Computed values

When hexagonal praseodymium(III) hydroxide is calculated with r²SCAN, the volume is 10 A^3/atom.

When rhombohedral thallium bismuth telluride (space group R3̄m, no. 166) is calculated with r2SCAN+rVV10, the volume is 35 A^3/atom.